DFT results

* a-In–Ga–Zn–O with cation ratio In:Ga:Zn = 1:1:4, Zn atom (bonded to 4 O; 2.94 Å from the defect) at interstitial H (charge -1; as a hydroxyl; nearest metals Zn at 2.3 Å, Zn at 2.7 Å, Zn at 2.7 Å, Ga at 2.8 Å and In at 2.8 Å): DFT (r2SCAN) (remark: not checked against measurements; a learned potential made the glass; metals trap two of the electrons, and in HSE06 such forms are almost never as stable as charge +1; includes a lasting rearrangement of the glass; without the cell's charged background, about 0.2 eV higher per unit of positive charge; with the core hole its sign may differ) initial-state chemical shift of the Zn 1s binding energy from its mean in the defect-free film -0.09 eV, initial-state ΔBE(Zn 1s) vs. the same atom without the defect -0.06 eV
* amorphous oxide of Ga and Zn in the atomic ratio 1:5, Zn atom (neighbours O at 1.86, 2.07 and 2.14 Å; H at 1.61 Å; nearest metal Ga at 2.77 Å; 1.61 Å from the defect) at interstitial H (charge -1; as H on metal; nearest metals Zn at 1.6 Å, Zn at 1.8 Å, Zn at 3.1 Å, Zn at 3.2 Å and Ga at 3.3 Å): DFT (r2SCAN) (remark: not checked against measurements; a learned potential made the glass; usually not the lowest form at this charge; without the cell's charged background, about 0.2 eV higher per unit of positive charge; with the core hole its sign may differ) initial-state chemical shift of the Zn 1s binding energy from its mean in the defect-free film 0.21 eV, initial-state ΔBE(Zn 1s) vs. the same atom without the defect -0.08 eV
* a-In–Ga–Zn–O with cation ratio In:Ga:Zn = 5:1:6, Zn atom (bonded to 4 O and 1 H; to 5 O without the defect; 1.95 Å from the defect) at an O vacancy with one H 3.3 Å away (charge -1; as H on metal; the missing O was bonded to 2 In and 2 Zn; the metals nearest to the vacant site are In at 1.6 Å, Zn at 1.8 Å, Zn at 2.0 Å, Zn at 2.3 Å and Zn at 3.6 Å): DFT (r2SCAN) (remark: not checked against measurements; a learned potential made the glass; it may ionize in a larger cell; metals trap two of the electrons, and in HSE06 such forms are almost never as stable as charge +1; without the cell's charged background, about 0.2 eV higher per unit of positive charge; with the core hole its sign may differ) initial-state chemical shift of the Zn 1s binding energy from its mean in the defect-free film 0.03 eV, initial-state ΔBE(Zn 1s) vs. the same atom without the defect 0.41 eV
* a-In–Ga–Zn–O with cation ratio In:Ga:Zn = 3:1:1, Zn atom (bonded to 5 O; to 4 O without the defect; 3.70 Å from the defect) at an O vacancy holding one H (charge -1; as H on metal; the missing O was bonded to 3 In and 1 Ga; nearest metals Ga at 1.6 Å, In at 1.8 Å, In at 2.3 Å, In at 2.7 Å and In at 3.4 Å): DFT (r2SCAN) (remark: not checked against measurements; a learned potential made the glass; metals trap two of the electrons, and in HSE06 such forms are almost never as stable as charge +1; without the cell's charged background, about 0.2 eV higher per unit of positive charge; with the core hole its sign may differ) initial-state chemical shift of the Zn 1s binding energy from its mean in the defect-free film -0.39 eV, initial-state ΔBE(Zn 1s) vs. the same atom without the defect -0.27 eV
* amorphous oxide of Ga and Zn in the atomic ratio 1:2, Zn atom (with a share of the trapped electrons; neighbours O at 1.86 and 2.18 Å; nearest metal Ga at 2.42 Å; 2.61 Å from the defect) at interstitial H (charge -1; as a hydroxyl; nearest metals Ga at 2.5 Å, Zn at 2.6 Å, Zn at 2.7 Å, Zn at 2.8 Å and Ga at 2.8 Å): DFT (r2SCAN) (remark: not checked against measurements; a learned potential made the glass; metals trap two of the electrons, and in HSE06 such forms are almost never as stable as charge +1; without the cell's charged background, about 0.2 eV higher per unit of positive charge; with the core hole its sign may differ) initial-state chemical shift of the Zn 1s binding energy from its mean in the defect-free film 1.12 eV, initial-state ΔBE(Zn 1s) vs. the same atom without the defect 1.10 eV
* a-In–Ga–Zn–O with cation ratio In:Ga:Zn = 1:1:2, Zn atom (neighbours O at 1.93, 1.99 and 2.02 Å; H at 1.68 Å; nearest metal In at 3.09 Å; 1.68 Å from the defect) at an O vacancy holding one H (charge -1; as H on metal; the missing O was bonded to 2 In and 2 Zn; nearest metals Zn at 1.9 Å, In at 2.1 Å, Zn at 2.7 Å, In at 3.0 Å and Ga at 3.2 Å): DFT (r2SCAN) (remark: not checked against measurements; a learned potential made the glass; metals trap two of the electrons, and in HSE06 such forms are almost never as stable as charge +1; without the cell's charged background, about 0.2 eV higher per unit of positive charge; with the core hole its sign may differ) initial-state chemical shift of the Zn 1s binding energy from its mean in the defect-free film 0.94 eV, initial-state ΔBE(Zn 1s) vs. the same atom without the defect 0.81 eV
* amorphous oxide of Ga and Zn in the atomic ratio 2:1, Zn atom (bonded to 3 O and 1 H; to 4 O without the defect; 1.67 Å from the defect) at interstitial H (charge -1; as H on metal; nearest metals Zn at 1.6 Å, Zn at 1.7 Å, Zn at 2.8 Å, Ga at 3.0 Å and Zn at 3.1 Å): DFT (r2SCAN) (remark: not checked against measurements; a learned potential made the glass; usually not the lowest form at this charge; without the cell's charged background, about 0.2 eV higher per unit of positive charge; with the core hole its sign may differ) initial-state chemical shift of the Zn 1s binding energy from its mean in the defect-free film 0.61 eV, initial-state ΔBE(Zn 1s) vs. the same atom without the defect 0.03 eV
* amorphous oxide of In and Zn in the atomic ratio 1:2, Zn atom (bonded to 4 O; to 5 O without the defect; 3.57 Å from the defect) at an O vacancy with one H 2.6 Å away (charge -1; as H on metal; the missing O was bonded to 2 In and 1 Zn; the metals nearest to the vacant site are Zn at 1.7 Å, In at 1.7 Å, In at 1.9 Å, In at 3.2 Å and Zn at 3.7 Å): DFT (r2SCAN) (remark: not checked against measurements; a learned potential made the glass; metals trap two of the electrons, and in HSE06 such forms are almost never as stable as charge +1; without the cell's charged background, about 0.2 eV higher per unit of positive charge; with the core hole its sign may differ) initial-state chemical shift of the Zn 1s binding energy from its mean in the defect-free film -0.07 eV, initial-state ΔBE(Zn 1s) vs. the same atom without the defect 0.03 eV